Calculated properties

* sodium iridium selenide NaIrSe2 in P-3m1, trigonal: r2SCAN+rVV10 V/N 20 Å³/atom
* rhodium iridium phosphide RhIrP in F-43m, cubic, spin-orbit: if heavy: Ziman's formula (on r2SCAN's electron-phonon coupling, with PBEsol's spin-orbit correction) r2SCAN phonon-limited temperature coefficient of resistivity α at 300 K with any correction for spin-orbit coupling 0.379 % per K
* Cs4Hg3ZnIn2Al2Te12 in C2/c: DFT (r2SCAN) magnetic moment per atom 0.0 μB/atom
* Re-Os-Pt compound Re8OsPt in Pm, monoclinic: DFT (r2SCAN) compression modulus 388 GPa
* tungsten beryllium carbide W2Be2C3 in P6_3/mmc, hexagonal, temperature: 300: Boltzmann equation in r2SCAN (remark: without scattering by electrons; metallic, and in good metals electrons carry most of the heat; the lattice part leaves out scattering by electrons, so may be too high) lattice thermal conductivity (κxx + κyy + κzz)/3 at 300 K in r2SCAN 90.4 W/mK, κ_lat along the lowest-conductivity axis (T = 300 K, BTE, r²SCAN) 35.69 W/mK, κL anisotropy (max/min) at 300 K from the r²SCAN phonon BTE 3.30
* potassium praseodymium sulfide KPrS2 in R-3m, rhombohedral: r2SCAN+rVV10 (remark: 4f moments left out) magnetic moment per atom 0.0 μB/atom
* strontium nickel oxide Sr3NiO4 in Pmmm, orthorhombic: r2SCAN+rVV10 crystal density 5.45 g cm⁻³, E_coh 5.37 eV per atom
* Li4TaNb3O12 in R3: DFT (r2SCAN) magnetic moment per atom 0.0 μB/atom